Calculated properties

- tetragonal Be2SnGeP4 (I-4, No. 82), (001)-plane biaxial strain: -0.5%: PET-OMat-S+D3(BJ) (machine-learned potential) volume 18.1 Å3/atom
- monoclinic InAu2Sb (Pm, No. 6), uniaxially strained by +1.5% along [010]: MACE-MPA-0 (machine-learned potential) volume 22.7 Å3/atom
- monoclinic Rb2KPdCl5F (Cm, No. 8): r²SCAN density of electronic states g(E) within roughly 0.4 eV on either side of the Fermi level 0.289 states/eV per atom, maximum phonon frequency at Γ (simulation cell) 454.2 cm⁻¹, alloy formation enthalpy from the I4/m parent compounds Rb2KPdF6 and Rb2KPdCl6 -5.308 meV per atom
- monoclinic RbTlPdF3Br (Pm, No. 6): PET-OMat-S (machine-learned potential) volume 24.2 Å3/atom
- Pd3Zn (Pm-3m), -0.75% biaxial strain in the (001) plane: r2SCAN-L volume 14.8 Å3/atom
- monoclinic Y2AgF8 (C2/m, No. 12): r²SCAN density of electronic states g(E) within roughly 0.4 eV on either side of the Fermi level 0.230 states/eV per atom
- monoclinic K3Mg2BiO6 (C2/m, No. 12): HISS+SOC calculated E_gap 4.72 eV
- cubic Rb2MgHgF6 (Fm-3m, No. 225): WC calculated smallest direct gap 3.371 eV